[DLPNO-CCSD(T)/CBS//B3LYP-D4 plus ωB97M-V/SMD solvation] Si(OH)2F–OSi(OH)3 + H2O (aqueous Si–O cleavage, SiO2 cluster model), model with 2 extra explicit waters, reacting associatively in pure water (remark: this method missed its lab check; the change with temperature is unreliable): log10 of the per-bond transition state theory rate in s⁻¹ at 80 °C in pure H2O = 0.7, log10 of the per-bond transition state theory rate in s⁻¹ at 160 °C in pure H2O = 0.9
[ωB97M-V/C-PCM//B3LYP-D4] the aqueous cleavage of the Si-N bond of SiF3-NHSi(CH3)3 (a cluster model of SiCN) by acid hydrolysis with H3O⁺, 3 further explicit waters, etchant at 1 mol/L, associative path (remark: this method missed its lab check; the change with temperature is unreliable; probably too high, as the hydronium must stay beside the bond; ωB97M-V's Si-N barriers are far below those from measured etch rates): per-bond log10 TST rate (rate in s⁻¹) for 1 M etchant at T = 80 °C = 1.4, per-bond log10 TST rate (rate in s⁻¹) for 1 M etchant at T = 160 °C = 1.6